First-principles data

When MgSr₄Se₅ (#139) (on the lattice of Sr4MgS5) is calculated with DFT-r2SCAN, the calculated minimum direct energy gap is 2.178 eV. We ran TM on AlGa₃In₂As₆ (#21) (-1.5% biaxial strain in the (001) plane) and found that its strain-induced change in total energy is 3.775 meV per atom and its mean in-plane stress σ∥ (positive = tensile) is -1.423 GPa. When Hf₄CP (#109) is calculated with SevenNet-0 (machine-learned potential), the formation energy is -0.69 eV per atom. We ran DFT-HSE06 on CrTiWC₃ (#187) (P-6m2 order with 14% unlike pairs) and found that its net spin moment is 0.22 μB per atom. When SbFeO₃ (#62) is calculated with DFT-HSE06 (remark: not the ground state), the net spin moment is 1.00 μB per atom. When Al₂GeS (#122) (at 6 GPa) is calculated with DFT-PBEsol, the calculated bandgap energy is 0.89 eV. We ran DFT (LDA) on Zn₂Hg₂SnS₅ (#20) and found that its calculated bandgap energy is 0.21 eV. When Sc₂GeTe₄ (#12) is calculated with HLE16, the calculated minimum direct energy gap is 0.946 eV. We ran DFT-HSE06 on Cu2ZnBr2I2 (P1) and found that its polycrystalline transverse sound velocity is 1.480 km/s and its Debye temperature ΘD from the average sound velocity is 158.8 K. We ran evGW0@PBEsol on NaF5 (I41/amd) (at 20 GPa) and found that its calculated bandgap energy is 1.56 eV. We ran DFT-HSE06 on ordered PbS₀.₂₅Se₀.₇₅ (#12) and found that its calculated minimum direct energy gap is 0.842 eV. We ran rev-vdW-DF2 on CrZrN₂ (#174) and found that its formation energy is -1.03 eV per atom.